Computed values

At the DFT (PBEsol) level, Ge3SiSn4 [P3m1] (remark: without LO-TO splitting) shows a maximum zone-center phonon frequency (no LO-TO splitting) of 354 cm-1.

According to Stillinger-Weber (force field), CdHgTe3Zn [Cm] (remark: without LO-TO splitting) has a maximum zone-center phonon frequency (no LO-TO splitting) of 259 cm-1.

At the hybrid DFT (HSE06) level, Mo3Nb4Pt [Pmmm] (remark: without LO-TO splitting) shows a maximum zone-center phonon frequency (no LO-TO splitting) of 264 cm-1.

According to HSE06+D3, ClH2HgN [Pmma] (ε_[010] = +0.5%, uniaxial) (remark: without LO-TO splitting) has a maximum zone-center phonon frequency (no LO-TO splitting) of 3403 cm-1.

At the DFT (PBEsol) level, Na6OTe2 [P-3m1] (remark: without LO-TO splitting) shows a maximum zone-center phonon frequency (no LO-TO splitting) of 364 cm-1.

At the rVV10 level, SSb2SeTe [P2/m] (remark: without LO-TO splitting) shows a maximum zone-center phonon frequency (no LO-TO splitting) of 194 cm-1.

At the DFT (LDA) level, AgCNO [Cmcm] ((100) biaxial strain, ε = -2%) (remark: doubtful: it relaxed to a cell whose proportions differ from the given one's by over 8%; without LO-TO splitting) shows a maximum zone-center phonon frequency (no LO-TO splitting) of 2178 cm-1.

According to DFT (PBEsol), Al3As4In3N2 [P3m1] (remark: without LO-TO splitting) has a maximum zone-center phonon frequency (no LO-TO splitting) of 696 cm-1.

At the DFT (PBEsol) level, In2RbSe4Tl [P-6m2] ((10-10) biaxial strain, ε = +2%) (remark: without LO-TO splitting) shows a maximum zone-center phonon frequency (no LO-TO splitting) of 200 cm-1.

According to DFT (PBEsol), Bi3Eu2 [Immm] (remark: without LO-TO splitting) has a maximum zone-center phonon frequency (no LO-TO splitting) of 115 cm-1.

At the DFT (r2SCAN) level, InAl3SbAs3 [P3m1] (+3% biaxial strain in the (10-10) plane, other dimensions held) (remark: without LO-TO splitting) shows a maximum zone-center phonon frequency (no LO-TO splitting) of 346 cm-1.

According to DFT (PBEsol), Mn2Sb [P4/nmm] (remark: not the ground state; without LO-TO splitting) has a maximum zone-center phonon frequency (no LO-TO splitting) of 266 cm-1.

According to DFT (PBEsol), S3SeTe3Zn7 [R3m] (remark: without LO-TO splitting) has a maximum zone-center phonon frequency (no LO-TO splitting) of 325 cm-1.

At the DFT (r2SCAN) level, MoPd8 [I4/mmm] (remark: without LO-TO splitting) shows a maximum zone-center phonon frequency (no LO-TO splitting) of 213 cm-1.

At the DFT (r2SCAN) level, Al3N2P [P3m1] (shear strain of +4.5% between the [0001] and [11-20] directions) (remark: without LO-TO splitting) shows a maximum zone-center phonon frequency (no LO-TO splitting) of 785 cm-1.

At the DFT (PBEsol) level, Li3Sn [Fm-3m] (3 GPa) (remark: without LO-TO splitting) shows a maximum zone-center phonon frequency (no LO-TO splitting) of 399 cm-1.

At the rVV10 level, ScGeTe3 [P-31m] (on the lattice of ScSiTe3) (remark: without LO-TO splitting) shows a maximum zone-center phonon frequency (no LO-TO splitting) of 273 cm-1.

According to DFT (PBEsol), Ni6TiZn [Cmmm] (remark: without LO-TO splitting) has a maximum zone-center phonon frequency (no LO-TO splitting) of 285 cm-1.

According to DFT (PBEsol), Cs2TeCl4I2 [I4/mmm] (remark: without LO-TO splitting) has a maximum zone-center phonon frequency (no LO-TO splitting) of 258 cm-1.

According to MACE-MPA-0 (machine-learned potential), Co3Cs2KSe6 [C2/m] ((100) biaxial strain, ε = -1.2%) (remark: without LO-TO splitting) has a maximum zone-center phonon frequency (no LO-TO splitting) of 241 cm-1.

At the DFT (PBEsol) level, SiV5 [Cmmm] (remark: without LO-TO splitting) shows a maximum zone-center phonon frequency (no LO-TO splitting) of 393 cm-1.

At the Stillinger-Weber (force field) level, Cd3SSe3TeZn2 [Cm] (uniaxial strain ∥ [010]: +2%, transverse dimensions constant) (remark: without LO-TO splitting) shows a maximum zone-center phonon frequency (no LO-TO splitting) of 398 cm-1.

At the DFT (PBEsol) level, I4InNaRb2 [P2/m] (ε_biax = +1.5% in the (100) plane, all other strains zero) (remark: without LO-TO splitting) shows a maximum zone-center phonon frequency (no LO-TO splitting) of 110 cm-1.

At the PET-OMAD-S (machine-learned potential) level, B3 NTi (remark: without LO-TO splitting) shows a maximum zone-center phonon frequency (no LO-TO splitting) of 555 cm-1.